Formula, Theory, Remark, "Desorption rate constant at 200 °C, log10(k/s⁻¹)", "Desorption rate constant at 300 °C, log10(k/s⁻¹)", "Desorption rate constant at 400 °C, log10(k/s⁻¹)"
MoOF4 adsorbed on the Mo (111) facet, detailed balance with unit sticking on RPBE//rev-vdW-DF2, "the same calculation in rev-vdW-DF2 missed its lab check on binding energies; some starts fell apart, so it may be short-lived", -15.6, -9.8, -5.8